Computed values

[r2SCAN+rVV10] SF6 on clean Cu2O(111), undissociated, 0.81 molecules/nm² (remark: not checked against measurements; at best metastable, as a reacted form is lower in r2SCAN+rVV10): adsorbate binding energy Eb (more negative = stronger binding) = -0.36 eV
[rev-vdW-DF2//r2SCAN+rVV10] CH3CH2OH adsorbed on clean GaP(110), undissociated, 0.80 molecules/nm² (remark: the same calculation in r2SCAN+rVV10 missed its lab check): adsorbate binding energy Eb (more negative = stronger binding) = -1.03 eV